the aqueous cleavage of the Si-H bond of Si(OSiH3)3-H (a cluster model of silicon's native oxide) by water (helped by H3PO4) (3 further explicit waters, etchant at 1 mol/L, associative path) was studied in ωB97M-V/C-PCM//B3LYP-D4 (remark: this method missed its lab check), where its activation free energy at 25 °C (largest rise from the reactants or any earlier minimum) equals 112.8 kJ mol⁻¹ and its common logarithm of the transition-state theory (TST) rate per bond per second in 1 molar etchant at 25 °C equals -7.0. the aqueous cleavage of the B-O bond of B(OH)2-OSi(OH)3 (a cluster model of borosilicate glass) by HF with HCl (3 more waters included explicitly, 1 mol dm⁻³ etchant with its components already associated, proceeds associatively, not by the lowest path found) was studied in LC-ωPBE-D3(BJ)/SMD//B3LYP-D4 (remark: this method missed its lab check), where its activation free energy at 25 °C (largest rise from the reactants or any earlier minimum) equals 45.5 kJ mol⁻¹. Within ωB97M-V/SMD//B3LYP-D4, In-P scission by HOAc (aqueous, InP modeled as the cluster In(OH)2(H2O)-PH2) (1 M etchant, 3 extra explicit solvent waters, competing path to the lowest found, bond from metal to incoming group forms first) (remark: this method missed its lab check; the metal has fewer neighbors than in many solids, so may react far more easily than its film; the metal may hold too few waters; ωB97M-V's barriers on metals are below measured ones) is found to have an activation free energy at 25 °C (largest rise from the reactants or any earlier minimum) of 105.7 kJ mol⁻¹. aqueous silicon–silicon bond oxidation in the SiF3–SiH3 cluster model of Si with peracetic acid as the oxidizer (stepwise oxidative pathway, 1 M etchant, 3 added explicit waters) was studied in ωB97M-V/C-PCM//B3LYP-D4 (remark: this method missed its lab check), where its activation free energy at 25 °C (largest rise from the reactants or any earlier minimum) equals 63.3 kJ mol⁻¹ and its common logarithm of the transition-state theory (TST) rate per bond per second in 1 molar etchant at 25 °C equals 1.7. Within r²SCAN-D4/SMD//B3LYP-D4, the aqueous cleavage of the Sn-N bond of Sn(OH)3-NHSn(OH)3 (a cluster model of the oxidised surface of a nitride of Sn) by H2O2 (keeping its O-O bond) (3 further explicit waters, etchant at 1 mol/L, an alternative to the lowest path found, a path on which the metal first binds the new group) (remark: this method missed its lab check; the metal has fewer neighbors than in many solids, so may react far more easily than its film; the metal may hold too few waters; ωB97M-V's barriers on metals are below measured ones; forms with a further bridge, which can be much lower, were left out) is found to have an activation free energy at 25 °C (largest rise from the reactants or any earlier minimum) of 126.6 kJ mol⁻¹. the GeH(GeH3)2–OH + HCl reaction in water (Ge–O cleavage, cluster model of Ge) (3 more waters included explicitly, 1 mol dm⁻³ etchant with its components already associated, proceeds associatively, not by the lowest path found) was studied in ωB97M-V/C-PCM//B3LYP-D4 (remark: this method missed its lab check; rough, as a constrained structure stands in for a saddle), where its activation free energy at 25 °C (largest rise from the reactants or any earlier minimum) equals 34.1 kJ mol⁻¹. the breaking of the Ga-P bond in a cluster model of GaP, GaCl2(H2O)-PH2, on reaction with H3PO4 in the aqueous phase (extra explicit waters: 3, etchant: 1 M, path: new group binds to the metal first) was studied in r²SCAN-D4/SMD//B3LYP-D4 (remark: this method missed its lab check; the metal has fewer neighbors than in many solids, so may react far more easily than its film; the metal may hold too few waters; ωB97M-V's barriers on metals are below measured ones), where its activation free energy at 25 °C (largest rise from the reactants or any earlier minimum) equals 35.8 kJ mol⁻¹ and its common logarithm of the transition-state theory (TST) rate per bond per second in 1 molar etchant at 25 °C equals 6.5. Within LC-ωPBE-D3(BJ)/SMD//B3LYP-D4, H2O2-mediated oxidation of the silicon model compound Si(SiH3)(OH)2–H at the Si–H bond in aqueous solution (pathway other than the lowest located, oxidation via two or more elementary steps, 3 additional waters treated explicitly, 1 molar etchant) (remark: this method missed its lab check) is found to have an activation free energy at 25 °C (largest rise from the reactants or any earlier minimum) of 142.8 kJ mol⁻¹. Within ωB97M-V/SMD//B3LYP-D4, the aqueous cleavage of the Si-Si bond of SiF2-Si on an edge of a ten-atom cage cut from silicon and capped with H, as on a (100) face (a cluster model of silicon) by F⁻ (3 further explicit waters, etchant at 1 mol/L, associative path) (remark: this method missed its lab check) is found to have an activation free energy at 25 °C (largest rise from the reactants or any earlier minimum) of 42.3 kJ mol⁻¹ and a common logarithm of the transition-state theory (TST) rate per bond per second in 1 molar etchant at 25 °C of 5.4. Within DLPNO-CCSD(T)/CBS//B3LYP-D4 plus ωB97M-V/SMD solvation, the silicon nitride wet-etch step in which water, aided by HF, cleaves the Si-N bond of the model cluster Si(OH)3-NH2 in aqueous solution (3 additional explicit H₂O, etchant at 1 mol L⁻¹, alternative pathway (associative) rather than the lowest found) (remark: this method missed its lab check; ωB97M-V's Si-N barriers are far below those from measured etch rates) is found to have an activation free energy at 25 °C (largest rise from the reactants or any earlier minimum) of 62.8 kJ mol⁻¹. the aqueous cleavage of the Si-N bond of Si(OH)2-NH in the ring Si(OH)2NH(SiH2NH)3 (a cluster model of silicon nitride) by water (helped by H3PO4) (3 further explicit waters, etchant at 1 mol/L, an alternative to the lowest path found, associative path) was studied in ωB97M-V/C-PCM//B3LYP-D4 (remark: this method missed its lab check; ωB97M-V's Si-N barriers are far below those from measured etch rates), where its activation free energy at 25 °C (largest rise from the reactants or any earlier minimum) equals 64.3 kJ mol⁻¹. HF2⁻ attack on a Si(OH)F2-OSiH3 cluster representing SiO2 with Si–O bond rupture in aqueous medium (1 further explicit water, etchant at 1 mol/L, associative path) was studied in DLPNO-CCSD(T)/CBS//B3LYP-D4 plus ωB97M-V/SMD solvation (remark: this method missed its lab check; with so few waters the separated reactants lie too high, so the etchant seems too reactive), where its activation free energy at 25 °C (largest rise from the reactants or any earlier minimum) equals 41.6 kJ mol⁻¹ and its common logarithm of the transition-state theory (TST) rate per bond per second in 1 molar etchant at 25 °C equals 5.5. Ge-Ge bond cleavage by aqueous HF in the Ge(GeH3)(SiH3)(OH)-GeH3 cluster model of SiGe (direct mechanism with no adduct intermediate, 3 additional explicit waters, etchant concentration 1 mol/L) was studied in LC-ωPBE-D3(BJ)/SMD//B3LYP-D4 (remark: this method missed its lab check; ωB97M-V's barriers for Ge and SiGe are far above those from measured etch rates), where its activation free energy at 25 °C (largest rise from the reactants or any earlier minimum) equals 147.4 kJ mol⁻¹ and its common logarithm of the transition-state theory (TST) rate per bond per second in 1 molar etchant at 25 °C equals -13.0. Within ωB97M-V/C-PCM//B3LYP-D4, the aqueous cleavage of the Si-O bond of Si(CH2Cl)(OH)2-OSiH3 (a cluster model of a low-k film or a silane's monolayer) by HF2⁻ (associative pathway, 3 additional explicit waters, etchant concentration 1 mol/L) (remark: this method missed its lab check) is found to have an activation free energy at 25 °C (largest rise from the reactants or any earlier minimum) of 54.0 kJ mol⁻¹ and a common logarithm of the transition-state theory (TST) rate per bond per second in 1 molar etchant at 25 °C of 3.3. Within ωB97M-V/SMD//B3LYP-D4, the aqueous cleavage of the Si-O bond of SiF3-OSiH3 (a cluster model of SiO2) by HF with HCl (3 further explicit waters, etchant at 1 mol/L, its parts already together, an alternative to the lowest path found, associative path) (remark: this method missed its lab check) is found to have an activation free energy at 25 °C (largest rise from the reactants or any earlier minimum) of 46.5 kJ mol⁻¹. the aqueous cleavage of the Sn-O bond of Sn(OH)3-OIn(OH)2(H2O) (a cluster model of an oxide of In, Ga, Zn or Sn, such as IGZO or ITO) by HF with H3O⁺ (alternative to the lowest reaction path found, bond from metal to entering group formed first, 3 extra explicit waters, c(etchant) = 1 mol/L, etchant fragments already together) was studied in r²SCAN-D4/SMD//B3LYP-D4 (remark: this method missed its lab check; the metal has fewer neighbors than in many solids, so may react far more easily than its film; the metal may hold too few waters; ωB97M-V's barriers on metals are below measured ones; forms with a further bridge, which can be much lower, were left out), where its activation free energy at 25 °C (largest rise from the reactants or any earlier minimum) equals 60.6 kJ mol⁻¹.